Calculated properties

[RPBE//rev-vdW-DF2] Mo(cyclo-CCHCHCHCHCH)(C6H6)* → Mo(C6H6)* + cyclo-CCHCHCHCHCH* on Mo(111): intrinsic activation energy of the surface step, from the adsorbed reactant = 0.38 eV
[r²SCAN+rVV10] tricarbonyl(1,3-cyclohexadiene)ruthenium adsorbed on amorphous SiO2 with 4.1 OH per nm², undissociated, 0.69 molecules/nm² (remark: one small patch, and a learned potential made the glass; the surface is metastable, as it has a lower form): O-H(surf)···O hydrogen bond length (shortest, H···O) = 1.79 Å, largest Ru-C bond length change, adsorbed minus free molecule = -0.049 Å, largest C-O bond length change, adsorbed minus free molecule = 0.021 Å
[HSE06] an adatom of H on free-standing monolayer antimonene (buckled honeycomb) (remark: such sites, shapes and spins missed their lab check): H height above the top atomic layer in charge state 0 = 1.33 Å, net atomic charge of H from Bader analysis, charge state 0 = -0.33 e, total magnetic moment (spin only) in charge state -1 = 0.0 μB, minimum H–Sb distance for defect charge -1 = 1.77 Å, H height above the top atomic layer in charge state -1 = 1.19 Å, net atomic charge of H from Bader analysis, charge state -1 = -0.38 e
[transition-state theory on optB88-vdW//r²SCAN+rVV10] amorphous Al2O3 with 7.2 OH per nm², reaction O-H* + MoO2Cl2 → O-MoO2Cl* + HCl at a full inhibitor layer of hexamethyldisilazane (bound by SiMe3(NHSiMe3) + H* → SiC3H9* + SiC3H11N; 2.7 per nm²), 1.11 nm² cell, gas at 10 Pa (remark: not checked against measurements; from a constrained structure, not a true saddle; one patch of a glass that a learned potential made; the products lie above the transition state; the slab has a lower form; with estimated vibrations): base-10 logarithm of the per-site net rate in s⁻¹ at 250 °C, assuming no competing reactions = -0.3, base-10 logarithm of the per-site net rate in s⁻¹ at 400 °C, assuming no competing reactions = -0.3, base-10 logarithm of the per-site net rate in s⁻¹ at 550 °C, assuming no competing reactions = -0.2
[HSE06] an O vacancy with added F near the interface of amorphous SiO2 on amorphous InGaZnO4 (model 2), 5.7 Å into the amorphous SiO2 from interface 2 (remark: one site in one model): net spin magnetic moment in charge state +1 = 0.00 μB, shortest bond length of the F atom, to Si, charge state +1 = 1.572 Å, IAO charge on the fluorine atom (q = +1) = -0.54 e
[r²SCAN+rVV10] a-Si3N4 surface bearing 4.3 NH2 groups and 4.3 NH groups per nm², reaction N-H* + Ru(EtCp)2 → N-Ru(EtCp)* + EtCpH (Ru(EtCp)2 = bis(ethylcyclopentadienyl)ruthenium) at a full inhibitor layer of acetylacetone (enol) (bound by Hacac + NH2* → C5H7O2* + NH3; 3.4 per nm²), less one molecule per cell,, simulation cell cross-section 1.16 nm² (remark: one patch of a glass that a learned potential made; the slab has a lower form): Bader charge of the reacting N atom at the transition state = -1.59 e, Bader charge of the reacting H atom at the transition state = 0.32 e, Bader charge of the reacting Ru atom at the transition state = 0.75 e, Bader charge of the reacting C atom at the transition state = -0.16 e
[r²SCAN] NaCl-type Al0.75Sc0.25N with O substituting 6.25% of the anions, charge-balanced by vacancies on 2.08% of the cation sites, stress-free, Al35Sc12N45O3 SQS supercell, one configuration (remark: not checked against measurements): cell parameter a = 4.172 Å
[ωB97M-V/SMD//B3LYP-D4] second intermediate in the aqueous cleavage of the Al-O bond of Al(OH)2(H2O)-OSi(OH)3 (a cluster model of a silicate of Al) by F⁻, 3 further explicit waters, etchant at 1 mol/L, a path on which the metal first binds the new group; at this point: with the bond whole and a new group other than water on the metal: WBI(Al–O_leaving) = 0.25, IAO atomic charge at the Al centre = 1.50 e, net atomic charge of the leaving O from IAO population analysis = -0.87 e, Wiberg index of the Al–F bond just formed = 0.48
[ωB97M-V//ωB97X-D3(BJ)] gas-phase dissociative electron attachment e⁻ + Hf(NEt2) → Hf + NEt2⁻ (remark: not checked against measurements; an atom's spin-orbit lowering may be too small): thermodynamic energy threshold E_thr at 0 K = 3.16 eV
[r²SCAN + T-matrix and Boltzmann transport] zinc-blende Ge0.5Si0.5, carbon on the silicon site, modeled as ordered, uncharged defects at 1E20/cm³ (remark: this method missed its lab check; the real, disordered material conducts heat much less well): defect contribution to the mean phonon scattering rate at 0.5 THz = 0.0015 ns⁻¹, defect contribution to the mean phonon scattering rate at 1 THz = 0.031 ns⁻¹, defect contribution to the mean phonon scattering rate at 1.5 THz = 0.22 ns⁻¹, defect contribution to the mean phonon scattering rate at 2 THz = 1.2 ns⁻¹, defect contribution to the mean phonon scattering rate at 3 THz = 24 ns⁻¹, defect contribution to the mean phonon scattering rate at 4 THz = 62 ns⁻¹
[r²SCAN] cubic Y2O3 (space group Ia-3), Sn on Y's site, charge -1, on the Y site with 6 O at 2.28 Å, atom: O with 3 Y at 2.17 to 2.27 Å and 1 Sn at 2.55 Å, 2.5 Å from the defect: ground-state Bader charge of O = -1.43 e, change in O Bader charge relative to the perfect crystal = 0.04 e
[HSE06] amorphous Al2O3 on amorphous InGa3Zn2O8, Ga atom (bonded to 4 O at 1.86 to 1.93 Å; 2.0 Å from the defect's centre; 0.9 Å into the amorphous Al2O3 from the interface) at an O vacancy with added 2 H (charge +2; 0.9 Å into the amorphous InGa3Zn2O8 from the interface) in a stack (remark: one small model of the interface; includes a wider rearrangement of the stack): ground-state intrinsic atomic orbital (IAO) charge on the gallium atom = 1.15 e
[r²SCAN] non-crystalline InGaZnO4 formed by cooling at 270 kelvin per picosecond, O atom (neighbours Ga at 1.84 Å (which has 4 O), Ga at 2.00 Å (4 O), In at 2.21 Å (5 O); 2.5 Å from the defect) at an O vacancy (charge +1; the missing O was bonded to 1 In and 2 Ga; nearest metals Ga at 1.5 Å, Ga at 1.7 Å, In at 2.4 Å, In at 3.4 Å and In at 3.7 Å) (remark: a learned potential made the glass; this form is never the stable one in HSE06): s-channel spin population in the atom's projector augmented-wave sphere = 0.015 electrons, p-orbital spin population in the atom's PAW sphere = 0.081 electrons
[r²SCAN+rVV10//rev-vdW-DF2] the reaction CH3CH2O* → CH3CHO* + H* on Ir(111) (remark: the same calculation in rev-vdW-DF2 missed its lab check): intrinsic activation energy of the surface step, from the adsorbed reactant = 0.19 eV
[PBEsol on r²SCAN geometries] (111)-plane intrinsic stacking fault in a random Zn0.833Be0.167Se solid solution with the zinc blende structure, no segregation (remark: the same calculation in r2SCAN missed its lab check): fault energy = 19.8 mJ/m²
[r²SCAN-D4//ωB97X-D3(BJ)] the gas-phase ion-pair formation e⁻ + ZnEt2(NHMe2) → ZnEt(NHMe2)⁺ + C2H5⁻ + e⁻ (remark: not checked against measurements): thermodynamic energy threshold E_thr at 0 K = 7.86 eV